Simulation summary

Compound, Symmetry, System, Method, Remark, Result
corundum (alumina), -, "Zr_Al-N_O complex, charge -1, spin 1/2, about C1 symmetry, nucleus: N with 3 Al at 1.83 to 1.92 Å and 1 Zr at 2.06 Å, part of the defect, 2.06 Å from the atom with the most spin", HSE06 hybrid DFT, -, p contribution to the site's PAW-sphere spin magnetisation -0.009 electrons
zinc blende ZnS, -, Ir_Zn, DD-RSH-CAM, "spin-orbit coupling matters here, and is left out; less sure for a partly filled d or f shell", (1+/2+) charge transition level above the VBM 0.58 eV; (1+/2+) charge transition level below the CBM 3.51 eV; (0/1+) charge transition level above the VBM 1.18 eV; (0/1+) charge transition level below the CBM 2.92 eV; (1-/0) charge transition level above the VBM 3.09 eV; (1-/0) charge transition level below the CBM 1.01 eV
zirconium carbide (ZrC), "Fm3̄m, No. 225", "vacancy-mediated migration of Rh, at a C lattice site with a paired C vacancy, rich limits bounded by the pure elements or by spontaneously forming vacancies, no competing compounds included", optB86b-vdW on r2SCAN geometries, the same calculation in r2SCAN missed its lab check; diffusion in real samples may be far faster, "activation energy of diffusion with equilibrium vacancies, Zr-rich 2.39 eV; activation energy of diffusion with equilibrium vacancies, C-rich 3.58 eV"
hydroxylated m-ZrO₂(1̄11) (4.5 bridging OH nm⁻²), -, "reaction O-Zr(OtBu)3* + H2O → O-Zr(OH)(OtBu)2* + tBuOH (co-reactant's ligand exchange; following O-H* + Zr(OtBu)4 → O-Zr(OtBu)3* + tBuOH; the grafted Zr is bonded to two O of the surface), slab area 1.33 nm² per cell", transition-state theory on HSE06-D3(BJ)//r2SCAN+rVV10, r2SCAN+rVV10 missed its lab check on barriers; a higher saddle may lie on the way; the barrier may be largely the molecule's release from another site, log10 of the gas-surface reaction rate per available site (s⁻¹) at a reactant partial pressure of 1 Torr and 300 °C 2.0; log10 of the gas-surface reaction rate per available site (s⁻¹) at a reactant partial pressure of 1 Torr and 400 °C 1.9; log10 of the first-order rate constant in s⁻¹ for barrier crossing from the adsorbed state at 100 °C -1.3; log10 of the first-order rate constant in s⁻¹ for barrier crossing from the adsorbed state at 200 °C 1.7; log10 of the first-order rate constant in s⁻¹ for barrier crossing from the adsorbed state at 300 °C 3.6; log10 of the first-order rate constant in s⁻¹ for barrier crossing from the adsorbed state at 400 °C 5.0